We ran HSE06-D3(BJ)//r²SCAN+rVV10 with a CCSD(T) cluster correction on the reaction O-SiHCl2* + H2O2 → O-SiCl2(OH)* + H2O (oxidant's insertion; following O-H* + SiHCl3 → O-SiHCl2* + HCl; the grafted Si is bonded to one O of the surface) on SiO2(101) (α-cristobalite, 4.9 single silanols/nm²) (in-plane supercell area of 1.63 nm²) (remark: not checked against measurements; a lower path may exist) and found that its effective barrier with desorption included (largest climb from any state to a later one along the reaction path) is 1.23 eV.